DFT results

crystal; space group; system; method; remark; result
hexagonal Sn₃CuHf₅; P6₃/mcm; -; r2SCAN meta-GGA; -; "crystallographic density Dx 11.89 g/cc; decomposition energy ΔEd (compound minus competing phases) -13 meV atom⁻¹; cohesive energy 5.47 eV per atom; DOS at the Fermi level 0.76 per eV per atom"
tetragonal Co₂Pr₂B₂Cl; I4/mmm; -; r2SCAN meta-GGA; -; "crystallographic density Dx 6.57 g/cc; decomposition energy ΔEd (compound minus competing phases) 29 meV atom⁻¹; DOS at the Fermi level 0.45 per eV per atom"
hexagonal Ru₃YB₂; P6/mmm; -; r2SCAN meta-GGA; -; total magnetic moment per atom 0.00 Bohr magnetons per atom
(0001)-oriented rhombohedral Pt₃Ba surface; R3̄m; -; r2SCAN meta-GGA; -; E_vac − EF 1.56 eV
monoclinic SnCs₂O₂; P2₁/m; -; vdW-DF-cx; -; "crystallographic density Dx 4.97 g/cc; decomposition energy ΔEd (compound minus competing phases) 26 meV atom⁻¹"
H|Ge1Si1|H with 6×10¹² holes per cm²; -; -; LDA (rigid bands); -; band gap change due to the Stark effect 11 meV
(001)-oriented tetragonal Ga₂S₃ surface; I4̄m2; -; r2SCAN+rVV10; -; "semilocal ionisation potential IP = E_vac − EV 6.33 eV; electron affinity at the semilocal level 4.58 eV"
rhombohedral La₂PCl₂; R3̄m; -; vdW-DF3-opt2; -; "crystallographic density Dx 4.44 g/cc; decomposition energy ΔEd (compound minus competing phases) 3 meV atom⁻¹; DOS at the Fermi level 0.34 per eV per atom"
H₃C–Si(μ-NH)Si–OCH₃ dimer structure strained by +1.5%; -; -; DFT (PBE); -; "strain and steric energy 0.42 eV per dimer; ionisation energy I 3.42 eV"
orthorhombic IrOs₃B₄; Pmm2; -; r2SCAN meta-GGA; -; "crystallographic density Dx 16.10 g/cc; decomposition energy ΔEd (compound minus competing phases) 20 meV atom⁻¹; cohesive energy 7.28 eV per atom; DOS at the Fermi level 0.22 per eV per atom"
rhombohedral Al₃Be₅B₄H; R3m; NSP calculation; r2SCAN meta-GGA; -; mean atomic volume 9.2 Å³ per atom
tetragonal Nd₈CaS₉F₈; I4mm; -; r2SCAN meta-GGA; 4f moments left out; total magnetic moment per atom 0.00 Bohr magnetons per atom